defect chalcopyrite Al$_{2}$HgTe$_{4}$ | DFT-PBEsol | calculated band gap E$_{g}$ 1.0 eV
Cu$_{3}$NiPt (P3m1) | PET-OMat-S (machine-learned potential) | bulk modulus 138 GPa
FeMnNi$_{6}$ (P4/mmm), biaxially strained by -1% in the (001) plane | PET-OMat-S (machine-learned potential) | strain energy 1.650 meV/atom | direction-averaged in-plane stress σ$_{ip}$ (positive for tension) -2.421 GPa
Hf$_{2}$SSe$_{2}$Te (P3m1), P = 2 GPa | PBE+D3(BJ) | ΔV/V$_{0}$ -4.798 %
MgZn7S6Se2 (P3m1), -1.5% biaxial strain in the (0001) plane | DFT-PBEsol | calculated minimum vertical band gap 1.498 eV
HfTe$_{2}$ (P$\bar{3}$m1) | r2SCAN+rVV10 (remark: without LO-TO splitting) | ω$_{max}$(Γ) 181 cm⁻¹
CdO$_{3}$Sn (C2/m) | DFT-PBEsol | effective mass of electrons 0.17 mₑ
TiMoCoAu (P4mm), +1.6% biaxial strain in the (001) plane | DFT-PBEsol | mean density of states in a window of roughly ±0.2 eV centred on E$_{F}$ 1.072 states/eV per atom | mean magnitude of the group velocity on the Fermi surface 2.476 10⁵ m/s